First-principles data

B3LYP-D4/C-PCM with no outer waters run on [Si(C6H6O7)(OH)3]− in water, trigonal bipyramidal, singlet, ligand bound by 1 alcohol O and 1 carboxyl O, protonated at carboxyl O ×2; ligand, in any protonation state: citrate finished: bond length from Si to the ligand's alcohol O = 1.710 Å, silicon–carboxyl oxygen bond length = 1.881 Å, shortest silicon–hydroxide bond length = 1.669 Å, longest Si–OH bond length = 1.718 Å